{"formula": "α-cristobalite SiO2(101) with a single-silanol surface concentration of 4.9 × 10¹⁴ cm⁻²", "case": "reaction O-SiI3* + H2O → O-SiI2(OH)* + HI (co-reactant's ligand exchange; following O-H* + SiI4 → O-SiI3* + HI; the grafted Si is bonded to one O of the surface), cell area 1.63 nm²", "xc": "transition-state theory on HSE06-D3(BJ)//r2SCAN+rVV10 with a CCSD(T) cluster correction", "remark": "r2SCAN+rVV10 missed its lab check on barriers", "log10(r/s⁻¹) per free site from the gas at 1 Torr and 100 °C": -3.5, "log10(r/s⁻¹) per free site from the gas at 1 Torr and 200 °C": -2.6, "log10(r/s⁻¹) per free site from the gas at 1 Torr and 300 °C": -2.1, "log10(r/s⁻¹) per free site from the gas at 1 Torr and 400 °C": -1.6, "decadic logarithm of the unimolecular rate constant (s⁻¹) for reaction of the adsorbed complex at 100 °C": -1.5, "decadic logarithm of the unimolecular rate constant (s⁻¹) for reaction of the adsorbed complex at 200 °C": 1.2}
{"formula": "clean Ge(111)-(2×2) with adatoms", "case": "reaction NH3(g) → NH2* + H* (dissociative adsorption; NH2 goes to the Ge adatom and H to the Ge rest atom) at an adatom and the nearest rest atom (bare Ge and bare Ge), 1.66 nm² supercell", "xc": "transition-state theory on RPBE//r2SCAN+rVV10", "remark": "r2SCAN+rVV10 missed its lab check on barriers", "log10(rate/s⁻¹) per free site from the gas at 1 Torr, 300 °C": -5.2, "log10(rate/s⁻¹) per free site from the gas at 1 Torr, 400 °C": -4.1, "log10(rate/s⁻¹) per free site from the gas at 1 Torr, 500 °C": -3.3}
{"formula": "Si(111) with one H bonded to every outermost Si atom", "case": "etch step Cl2(g) → Cl (on a further Si) + Cl (on a further Si), with the surface's Si-Si and Si-Si parted, and Si-H formed (the first reaction of Cl2 near the Ge-Si back bond of (*Si)GeCl3), 1.15 nm² supercell", "xc": "transition-state theory on HSE06-D3(BJ)//r2SCAN+rVV10", "remark": "r2SCAN+rVV10 missed its lab check on barriers; another bond may react more easily; its electronic state is in doubt", "log10(rate/s⁻¹) per free site, from the gas at 1 Torr and 25 °C": -9.7, "log10(rate/s⁻¹) per free site, from the gas at 1 Torr and 250 °C": -4.6, "log10(rate/s⁻¹) per free site, from the gas at 1 Torr and 600 °C": -1.7, "common logarithm of the elementary-step rate constant in s⁻¹ at 25 °C, referenced to the adsorbed state": -4.1, "common logarithm of the elementary-step rate constant in s⁻¹ at 250 °C, referenced to the adsorbed state": 2.7, "common logarithm of the elementary-step rate constant in s⁻¹ at 600 °C, referenced to the adsorbed state": 6.4}
{"formula": "hydroxylated m-HfO2(-111) with 2.3 terminal and 2.3 bridging OH groups per nm²", "case": "reaction O-ZnEt* + H2O → O-Zn(OH)* + C2H6 (co-reactant's ligand exchange; following O-H* + ZnEt2 → O-ZnEt* + C2H6; the grafted Zn is bonded to one O and one OH of the surface), 1.31 nm² supercell", "xc": "transition-state theory on rev-vdW-DF2//r2SCAN+rVV10", "remark": "r2SCAN+rVV10 missed its lab check on barriers; a higher saddle may lie on the way", "log10(rate/s⁻¹) per free site from the gas at 1 Torr, 300 °C": 3.8, "log10(rate/s⁻¹) per free site from the gas at 1 Torr, 400 °C": 3.5, "log k (base 10, s⁻¹) referenced to the adsorbed state, T = 100 °C": 0.9, "log k (base 10, s⁻¹) referenced to the adsorbed state, T = 200 °C": 3.5, "log k (base 10, s⁻¹) referenced to the adsorbed state, T = 300 °C": 5.2, "log k (base 10, s⁻¹) referenced to the adsorbed state, T = 400 °C": 6.4}
{"formula": "(0001) surface of β-Si3N4 terminated by OH (6.0 nm⁻²) and NH (6.0 nm⁻²)", "case": "etch step (*N)Si(OH)3 + H2O(g) → *NH + Si(OH)4(g) (H2O breaking the last Si-N back bond, with a neighbouring group of the surface as the proton's relay; once the site has reacted with 2 H2O), cell area 1.50 nm²", "xc": "transition-state theory on HSE06-D3(BJ)//r2SCAN+rVV10", "remark": "r2SCAN+rVV10 missed its lab check on barriers; the reference surface relaxed to a lower form; the surface is metastable, as it has a lower form", "log10(r/s⁻¹) for barrier crossing per vacant site from the gas at 1 Torr and 25 °C": -19.7, "log10(r/s⁻¹) for barrier crossing per vacant site from the gas at 1 Torr and 250 °C": -11.1, "log10(r/s⁻¹) for barrier crossing per vacant site from the gas at 1 Torr and 600 °C": -6.4, "decadic logarithm of the barrier-crossing rate constant in s⁻¹ from the adsorbed state at 25 °C": -18.2, "decadic logarithm of the barrier-crossing rate constant in s⁻¹ from the adsorbed state at 250 °C": -5.5, "decadic logarithm of the barrier-crossing rate constant in s⁻¹ from the adsorbed state at 600 °C": 1.2}